DFT results

r2SCAN0+SOC run on MgBi2O4 (C2/m), at 4.5 GPa finished: mean atomic volume = 13.4 Å³/atom
r²SCAN run on orthorhombic MnPt3Fe4 (#47) finished: formation energy per atom = -0.27 eV per atom
HSE run on rhombohedral ordered Mg0.25Cd0.75S0.5Se0.5 (#160), +2% equibiaxial strain in (0001) finished: relative change in the (0001) interplanar spacing = -1.592 %
r2SCAN+SOC run on hexagonal PbTi4SiN2 (#187) finished: mean atomic volume = 13.7 Å³/atom
EAM (force field) run on monoclinic Cu2Pt2Co3 (#12) finished: Voigt–Reuss–Hill shear modulus = 53.65 GPa, VRH Young's modulus = 146.3 GPa, Poisson's ratio (Voigt–Reuss–Hill average) = 0.363, longitudinal wave speed cL in a polycrystal = 4.276 km s⁻¹, isotropic aggregate VS = 1.981 km s⁻¹, Debye temperature derived from elastic moduli = 289.8 K
GW (G0W0 from HSE06) run on trigonal PtSnTi2S8 (#156), -2.4% equibiaxial strain in (0001) finished: calculated E_gap = 1.03 eV
HSE run on tetragonal InCs2H5 (#123), +2% uniaxial deformation along [110] finished: electron band mass = 0.42 m_0
rVV10 run on C20H28F2O4 (P21/c) finished: bulk modulus B0 = 14 GPa